Computed values

We ran r2SCAN on BaGe2O5 in Cmce and found that its incompressibility is 113 GPa.

In the lab, FeAl (B2, Pm-3m) shows a bulk modulus of 152 GPa. When FeAl in P4/mmm, tetragonal is calculated with r2SCAN, the incompressibility is 141 GPa.

We ran r2SCAN on Hf₂TaGe₂ in P4/mbm, tetragonal and found that its incompressibility is 165 GPa.

We ran r2SCAN on CaIn₃ in Pm-3m, cubic and found that its incompressibility is 42 GPa.